Computed values

Formula  Symmetry  System  Method  Remark  Result
CoSi2  No. 225  interstitial molybdenum complexed with a cobalt monovacancy, in a hole beside the vacant site  PBEsol + defect scattering theory  not checked against measurements  Δρ_0/c in the dilute limit 23.6 μΩ cm per at.%
Ag  No. 225  interstitial carbon complexed with a silver vacancy  r2SCAN + defect scattering theory  -  Δρ_0/c in the dilute limit 10.4 μΩ cm per at.%
Al3Zr  Pm-3m  interstitial O next to a vacancy of Al  RPBE + defect scattering theory  not checked against measurements; probably only metastable against splitting into two defects  Δρ_0/c in the dilute limit 14.7 μΩ cm per at.%
RhSi  No. 198  interstitial carbon complexed with a rhodium monovacancy, in a hole beside the vacant site  LAK + defect scattering theory  not checked against measurements; only the initial slope, as a whole at.% may add far less  Δρ_0/c in the dilute limit 626 μΩ cm per at.%
OsSi  No. 221  interstitial carbon complexed with an osmium monovacancy  PBEsol + defect scattering theory  not checked against measurements; spin-orbit coupling would change it  Δρ_0/c in the dilute limit 18.6 μΩ cm per at.%
Al3Ir  No. 194  interstitial oxygen complexed with an aluminum monovacancy, Al vacancy on the 4f site  LAK + defect scattering theory  not checked against measurements; the lattice has imaginary phonons in one or more functionals; may not be converged with the cell's size; a host atom left its site as it relaxed  Tr(Δρ_0)/(3c) (c → 0) 64.4 μΩ cm per at.%
Ru2Si  Pnma  off-center O on Ru's site, the 4c Ru site whose nearest neighbor is Si at 2.44 Å  LAK + defect scattering theory  not checked against measurements  Tr(Δρ_0)/(3c) (c → 0) 58.6 μΩ cm per at.%
Al3Nb  I4/mmm  interstitial N next to a vacancy of Al, vacancy on the 4d Al site, D022 structure  r2SCAN + defect scattering theory  not checked against measurements; only the initial slope, as a whole at.% may add far less  Tr(Δρ_0)/(3c) (c → 0) 211 μΩ cm per at.%; dilute-limit defect resistivity per at.% for current along a 231 μΩ cm per at.%; dilute-limit defect resistivity per at.% for current along c 172 μΩ cm per at.%
ZrAl  No. 63  Cl at a vacancy of Al near Al on Zr's site  RPBE + defect scattering theory  not checked against measurements; may depend on the cell's size  Tr(Δρ_0)/(3c) (c → 0) 57.5 μΩ cm per at.%
PtAl2  No. 225  interstitial oxygen complexed with an aluminum monovacancy  r2SCAN + defect scattering theory  not checked against measurements; a host atom left its site as it relaxed; spin-orbit coupling would change it; only metastable, as the same atoms are lower as a pair; another form has nearly the same energy  Δρ_0/c in the dilute limit 13.9 μΩ cm per at.%
Zr3Al  No. 221  interstitial oxygen complexed with a zirconium monovacancy  PBEsol + defect scattering theory  not checked against measurements  Δρ_0/c in the dilute limit 44.5 μΩ cm per at.%
Hf2Si  No. 140  C on Si's site near Si on Hf's site  PBEsol + defect scattering theory  not checked against measurements  Tr(Δρ_0)/(3c) (c → 0) 40.5 μΩ cm per at.%